First-principles data

Calculations on diopside-type CaMgGe₂O₆ with r2SCAN yield an energy spacing of the two uppermost valence bands of 0.27 eV.